Computed values

formula	system	theory	shortest P–H bond [Å]	distance from P to its farthest bonded H neighbor [Å]	length of the P-Al bond to the substrate [Å]	height above the topmost non-hydrogen atom of the adsorbate-free surface [Å]
bare (10-10) face of AlN	P atom (bonded to 3 H, and to Al of the surface) of intact adsorbed PH3, surface coverage 1.08 nm⁻²	r²SCAN+rVV10	1.40	1.42	2.51	2.1